Calculated properties

cubic Ba2GaVO6 (space group Fm-3m) was studied in PET-MAD-S 1.6 (machine-learned potential), where its lowest optical phonon at the zone centre (negative if imaginary) equals 110.4 cm⁻¹. Within PET-OMat-S (machine-learned potential), ZrMoCrN3 (space group Imm2) is found to have a lowest optical phonon at the zone centre (negative if imaginary) of -265.2 cm⁻¹. Within HSE06+D3(BJ), monoclinic C2N2O6S2 (space group C2/c) (at a pressure of 6 GPa) is found to have a lowest optical phonon at the zone centre (negative if imaginary) of 81.94 cm⁻¹. cubic Mg6MnO8 (space group Fm-3m) was studied in BEEF-vdW, where its lowest optical phonon at the zone centre (negative if imaginary) equals 192.3 cm⁻¹.